According to r²SCAN, TaWC2 (space group P63/mmc) has a shear modulus of elasticity of 170 GPa and an E-modulus of 440 GPa.
According to r²SCAN, rhombohedral BDyO<sub>3</sub> (space group No. 167) has a shear modulus of elasticity of 61 GPa and an E-modulus of 161 GPa.
According to r2SCAN+rVV10, NiAs-type MgTe (space group No. 194) has a shear modulus of elasticity of 25 GPa and an E-modulus of 66 GPa.
According to r2SCAN+rVV10, (NO)(AsF6) (space group P1) has a shear modulus of elasticity of 11 GPa and an E-modulus of 28 GPa.
At the r2SCAN+rVV10 level, hexagonal S<sub>2</sub>Se<sub>2</sub>VW (space group No. 187) shows a shear modulus of elasticity of 33 GPa and an E-modulus of 81 GPa.
According to r2SCAN+U, rhombohedral F<sub>3</sub>Mo (space group No. 155) has a shear modulus of elasticity of 14 GPa and an E-modulus of 37 GPa.
According to r²SCAN, trigonal Bi<sub>3</sub>InY<sub>2</sub> (space group No. 164) has a shear modulus of elasticity of 21 GPa and an E-modulus of 56 GPa.
According to r2SCAN+rVV10, hexagonal AgAsBa<sub>2</sub>Te (space group No. 194) has a shear modulus of elasticity of 26 GPa and an E-modulus of 66 GPa.
At the r²SCAN level, orthorhombic Cu<sub>4</sub>FeGe<sub>2</sub>S<sub>8</sub>Zn (space group No. 38) shows a shear modulus of elasticity of 36 GPa and an E-modulus of 94 GPa.
According to r²SCAN, rhombohedral Al<sub>6</sub>BeCa<sub>3</sub>O<sub>13</sub> (space group No. 160) has a shear modulus of elasticity of 35 GPa and an E-modulus of 95 GPa.
At the r2SCAN+rVV10 level, cubic Cu<sub>4</sub>Ge<sub>4</sub>LiMg<sub>4</sub> (space group No. 215) shows a shear modulus of elasticity of 44 GPa and an E-modulus of 113 GPa.
According to r²SCAN, orthorhombic BO<sub>4</sub>W (space group No. 38) has a shear modulus of elasticity of 121 GPa and an E-modulus of 300 GPa.
According to r²SCAN, orthorhombic AsMgSbSn (space group No. 24) has a shear modulus of elasticity of 21 GPa and an E-modulus of 55 GPa.
According to r²SCAN, Lu4Mo5Re3 (space group R-3m) has a shear modulus of elasticity of 63 GPa and an E-modulus of 169 GPa.
At the r²SCAN level, Y₄MnGa₁₂ (space group Im-3m) shows a shear modulus of elasticity of 55 GPa and an E-modulus of 134 GPa.
At the r²SCAN level, trigonal GaMg<sub>9</sub>O<sub>8</sub> (space group No. 164) shows a shear modulus of elasticity of 111 GPa and an E-modulus of 264 GPa.
According to r²SCAN, hexagonal Mo<sub>4</sub>N<sub>3</sub>Ta (space group No. 187) has a shear modulus of elasticity of 93 GPa and an E-modulus of 254 GPa.
At the r2SCAN+D4 level, tetragonal Bi<sub>2</sub>NbTi (space group No. 99) shows a shear modulus of elasticity of 20 GPa and an E-modulus of 53 GPa.
According to r2SCAN+U+rVV10, orthorhombic F<sub>6</sub>MoO<sub>2</sub>Zr (space group No. 38) has a shear modulus of elasticity of 31.1 GPa and an E-modulus of 76.1 GPa.
At the r2SCAN+U level, rhombohedral Cu<sub>3</sub>O<sub>11</sub>Ta<sub>3</sub>Ti (space group No. 167) shows a shear modulus of elasticity of 48 GPa and an E-modulus of 134 GPa.
According to r²SCAN, tetragonal BeNi<sub>2</sub> (space group No. 140) has a shear modulus of elasticity of 84 GPa and an E-modulus of 221 GPa.
At the r²SCAN level, tetragonal Cu<sub>4</sub>GeLi<sub>2</sub>Si (space group No. 123) shows a shear modulus of elasticity of 55 GPa and an E-modulus of 141 GPa.
At the r²SCAN level, tetragonal AsBO<sub>8</sub>Zr<sub>2</sub> (space group No. 119) shows a shear modulus of elasticity of 94 GPa and an E-modulus of 245 GPa.
At the r2SCAN+U level, MgNiPt2O6 (space group R3) shows a shear modulus of elasticity of 96 GPa and an E-modulus of 250 GPa.